r2SCAN + SOC run on Ag₂(NO₃)Br (Pnma) finished: valence spin splitting = 0.00 meV, valence spin splitting coefficient α = 0.00 eV Å, conduction spin splitting = 0.00 meV, conduction spin splitting coefficient α = 0.00 eV Å
DFT (r2SCAN) run on Ti4W2C3S3 (C2/c) finished: formation energy = -1.01 eV/atom
DFT (r2SCAN) run on Sc₃Ag₃Ge₂Si (P-62m) finished: interband ε2 (0.5 eV) = 14, interband ε2 (0.75 eV) = 22, interband ε2 (1 eV) = 29, interband ε2 (1.25 eV) = 28, interband ε2 (1.5 eV) = 22, interband ε2 (2 eV) = 19
r2SCAN+rVV10 run on Y₃NTe₃ (P2₁/c) finished: bulk modulus = 55 GPa
DFT (r2SCAN) run on CaCuSn (P-6m2) finished: interband ε2 (0.5 eV) = 11, interband ε2 (0.75 eV) = 13, interband ε2 (1 eV) = 1.8, interband ε2 (1.25 eV) = 0.71, interband ε2 (1.5 eV) = 1.9, interband ε2 (2 eV) = 23
DFT (r2SCAN) run on La₂RhZn₃ (Pmm2) finished: formation energy = -0.51 eV/atom
DFT (r2SCAN) run on Ca2LaNi2Pt7 (R-3m) finished: elastic constant (C11) = 265 GPa, elastic constant (C12) = 122 GPa, elastic constant (C13) = 95.9 GPa, elastic constant (C33) = 270 GPa, elastic constant (C44) = 53.1 GPa, elastic constant (C14) = 11.4 GPa
DFT (r2SCAN) run on Ra₂SrReO₆ (R-3) finished: energy above hull = 0.0 meV/atom, cohesive energy = 5.58 eV/atom, density = 8.40 g/cm³, formation energy with spin-orbit coupling = -2.644 eV/atom